Compound & Symmetry & Case & Method & Remark & Total spin magnetic moment of the cell [μB] & Largest local magnetic moment (spin contribution) [μB] \\
\hline
LaNiO$_{3}$ & Imma, No. 74 & Mg-for-Ni substitution, site fraction 1/8 & hybrid DFT (HSE06) & - & 6 & 1.555 \\
Be2Zn3S3Se2 & R3m & neutral Zn vacancy (next to 3 S and 1 Se), 70-atom cell & BEEF-vdW & doubtful: the moment doesn't fit the electron count, so bands are partly filled on this k-mesh & 1.001 & 0.079 \\
ordered SnS$_{1.2}$Se$_{0.8}$ & - & N-for-S substitution (site 2 of 3) in a sheet, site fraction 1/12 & DFT-PBEsol & doubtful: the cell isn't fully relaxed & 0.783 & 0.360 \\
K$_{2}$PdF$_{6}$ & P$\bar{3}$m1, No. 164 & neutral F vacancy, simulation box of 27 atoms & DFT (r2SCAN) & - & 1 & 0.563 \\